Q: What does DFT (PBEsol) give for the (101) Nb₅Se₄ surface [I4/m] (thickness t = 6.4 Å)?
A: The surface energy is 1.47 J/m².

Task: estimate the HSE06 hybrid DFT result for Lu₃TeSe₂H₃ [R32].
Answer: excess enthalpy over a mechanical mixture of P6̄m2 LuTeH and P6̄m2 LuSeH 25.66 meV per atom